Computed values

La6CuSe5 (C2/m), (010) surface, 19.1 Å film by r2SCAN => average nearest-neighbor distance ⟨d<sub>NN</sub>⟩ 2.990 Å, slab thickness between the outermost nuclei 17.38 Å, smallest interatomic separation 2.818 Å
monoclinic GeSi<sub>6</sub>C<sub>6</sub>Sn (Cm), neutral Si monovacancy (VSi) (site 4 of 6), 42-atom simulation cell, with respect to the elemental phases by OFR2 (remark: doubtful: it includes the strain energy of another functional's geometry) => defect formation energy 5.58 eV
trigonal TaNb<sub>2</sub>VC<sub>2</sub> (P3m1) by PBEsol => K<sub>0</sub> 238 GPa
β-Ga2Se3 (Cc), Ni substituting for Ga (site 2 of 2), 8.33% Ni by HSE06 => calculated HOMO-LUMO gap 0.547 eV, M<sub>tot</sub> per cell 3 μ_B, largest local spin magnetic moment μ<sub>spin</sub> 1.554 μ_B
rhombohedral PdNiF<sub>2</sub> (R-3m) by HSE06 => net spin moment 0.53 μB/atom
trigonal SrZnO<sub>2</sub> (P3<sub>1</sub>21) by PBEsol => orientationally averaged effective hole mass (harmonic average) 2.769 mₑ, Hill shear modulus 30.51 GPa, VRH Young's modulus 83.13 GPa, elastic stiffness coefficient c<sub>11</sub> 148.5 GPa, elastic stiffness coefficient c<sub>12</sub> 94.51 GPa
monoclinic SrCuInS<sub>3</sub> (010) surface (P2<sub>1</sub>/m), d<sub>slab</sub> = 7.8 Å by HISS => calculated direct gap E<sub>g</sub>,dir 3.045 eV
orthorhombic YScGe<sub>2</sub> (010) surface (Pmc2<sub>1</sub>), d<sub>slab</sub> = 11.1 Å by HSE12 => density of states within about 0.2 eV of the Fermi energy 0.416 states/eV per atom